Crystal, Symmetry, Case, Functional, Remark, Result
Mo3Pb, Pm-3n, in the unit cell of Mo3Sn, hybrid DFT (HSE06), without LO-TO splitting, top zone-centre optical mode 236 cm^-1
BaAg2Si2, I4/mmm, +2% biaxial strain in the (110) plane, HISS, -, DOS near EF (about ±0.2 eV) 0.301 states/eV per atom; total energy per atom referenced to zero strain 7.483 meV per atom; average of the two in-plane principal stresses (tension taken as positive) 2.549 GPa
Nb4V2CuAu3, Amm2, -, PET-OMAD-S (machine-learned potential), -, "G_Hill 48.25 GPa; Hill-averaged Young's modulus 133.0 GPa; highest phonon frequency at q = 0 for the cell used in the calculation 281.0 cm^-1; alloy formation enthalpy from the I4/mmm parent compounds Nb2VAu2 and Nb2VCu2 -1.085 meV per atom; polycrystalline Poisson's ratio ν (Hill average) 0.379; speed of sound (longitudinal, polycrystalline) 4.578 km s⁻¹"
tantalum pentoxide, Cmmm, (100)-plane biaxial strain: +2.4%, DFT (PBEsol), without LO-TO splitting, top zone-centre optical mode 810 cm^-1
Na4AuIBrCl, P2/m, "+1.6% strain along [001], no Poisson relaxation", DFT (r2SCAN), -, nearest-neighbor distance averaged over all atoms 2.953 Å; minimum distance from Au to its nearest neighbors 3.041 Å; distance from gold to the furthest atom in its first coordination sphere 3.078 Å
Mg3MoP4, Pmn21, -, hybrid DFT (HSE06), -, mean atomic volume 23.6 Å³ per atom
Ti5Co, P4/mmm, -, r2SCAN+SOC, -, calculated band-gap energy 0.00 eV
VWS2Te2, P3m1, -, hybrid DFT (HSE06), -, calculated band-gap energy 0.00 eV